Calculated properties

LC-ωPBE-D3(BJ)/SMD//B3LYP-D4 gives the aqueous reaction H2O + Si(OH)3(C(SiH3)3) → Si(OH)4 + SiH3(CH(SiH3)2) (1 molar in pure water, molecules treated as undissociated, explicit solvent omitted) (remark: checked against only a few measurements) a G(products) − G(reactants) at 25 °C of -76.3 kJ/mol. ωB97M-V/SMD//B3LYP-D4 gives the reaction HOCl + GeH2(GeH3)2 → HCl + GeH(OH)(GeH3)2 in aqueous solution (1 molar in pure water, molecules treated as undissociated, explicit solvent omitted) (remark: checked against only a few measurements) a G(products) − G(reactants) at 25 °C of -266.3 kJ/mol and an electronic reaction energy of -272.4 kJ/mol. PBE0-D3(BJ)/SMD//B3LYP-D4 predicts that the reaction NH2OH + SiH2(SiH3)2 → SiH(ONH2)(SiH3)2 + H2 in aqueous solution (1 molar in pure water, molecules treated as undissociated, explicit solvent omitted) (remark: checked against only a few measurements) has a G(products) − G(reactants) at 25 °C of -25.8 kJ/mol. PBE0-D3(BJ)/SMD//B3LYP-D4 gives the reaction H2O + Y(OH)2(OYCl2(H2O))(H2O) → YCl2(OH)(H2O) + Y(OH)3(H2O) in water (1 molar in pure water, molecules treated as undissociated, explicit solvent omitted) (remark: checked against only a few measurements) a G(products) − G(reactants) at 25 °C of 45.9 kJ/mol. LC-ωPBE-D3(BJ)/SMD//B3LYP-D4 gives the reaction HF + InCl2(AsH2)(H2O) → AsH3 + InFCl2(H2O) in aqueous solution (1 molar in pure water, molecules treated as undissociated, explicit solvent omitted) (remark: checked against only a few measurements; the continuum hydrates HF too weakly) a G(products) − G(reactants) at 25 °C of 6.4 kJ/mol. r2SCAN-D4/SMD//B3LYP-D4 gives the reaction H2O2 + SiCl(SiH3)3 → HCl + Si(OOH)(SiH3)3 in aqueous solution (1 molar in pure water, molecules treated as undissociated, explicit solvent omitted) (remark: checked against only a few measurements) a G(products) − G(reactants) at 25 °C of 31.9 kJ/mol. DLPNO-CCSD(T)/CBS//B3LYP-D4 plus ωB97M-V/SMD solvation predicts that the transformation of Si(OH)3(OGe(OH)3) into Si(OH)3(OP(O)(OH)2) by aqueous H3PO4 with release of Ge(OH)4 (1 molar in pure water, molecules treated as undissociated, explicit solvent omitted) (remark: checked against only a few measurements) has a G(products) − G(reactants) at 25 °C of 1.5 kJ/mol. LC-ωPBE-D3(BJ)/SMD//B3LYP-D4 gives the reaction CH3C(O)OOH + GeH3(GeH3) → CH3COOH + GeH3(OGeH3) in aqueous solution (1 molar in pure water, molecules treated as undissociated, explicit solvent omitted) (remark: checked against only a few measurements) a G(products) − G(reactants) at 25 °C of -349.0 kJ/mol.